Within r2SCAN meta-GGA, ScAgC (space group No. 12) is found to have a calculated band gap of 0.0 eV.

MgSn(AsO4)2 (space group No. 12) was studied in r2SCAN meta-GGA, where its E_f equals -1.8 eV/atom.